Compound	Space group	Theory	Reflectance at 450 nm [%]	Reflectance at 550 nm [%]	Reflectance at 633 nm [%]	Reflectance at 650 nm [%]
BaPd₆Al₁₂	R-3m, No. 166	r2SCAN meta-GGA	60	59	58	59
CrNi₆Al	P4/mmm, No. 123	r2SCAN meta-GGA	64	69	69	69
ZrNiSn	P63mc	r2SCAN meta-GGA	46	50	51	52
LaPd₄In₂Ga	R-3m, No. 166	r2SCAN meta-GGA	41	46	65	68
Ir₆Ga₃Sn₂B₂	P-62m, No. 189	r2SCAN meta-GGA	42	47	47	47
NiCuZn	Imm2, No. 44	r2SCAN meta-GGA	54	60	64	65
CsTe₂O₆	Fd-3m, No. 227	r2SCAN meta-GGA	4	1	31	37
Sc₃RhIn₂GaGe₂	Amm2, No. 38	r2SCAN meta-GGA	52	49	48	49
YRhPdZn	F-43m, No. 216	r2SCAN meta-GGA	47	54	59	59
Sr₂InGa₂	P4/mbm, No. 127	r2SCAN meta-GGA	51	56	56	57
AgPd2S4	Fd-3m	r2SCAN meta-GGA	47	51	46	45
W2Rh3Ir3	P-6m2	r2SCAN meta-GGA	63	62	59	58